DFT results

Formula & System & Method & Remark & Electronic energy of the transition state relative to the separated reactants (Si-O forms and Si-Cl breaks) [kJ/mol] \\
\hline
splitting of the silicon–chlorine bond of Si(SiH₃)₃–Cl (a cluster mimicking silicon etched with a halogen) by OH⁻ in water & etchant at 1 mol/L, no additional explicit waters, direct adduct-free path & ωB97M-V/SMD//B3LYP-D4 & this method missed its lab check; no saddle was found, so a constrained structure stands in for it; with so few waters the separated reactants lie too high, so the etchant seems too reactive & -15.4 \\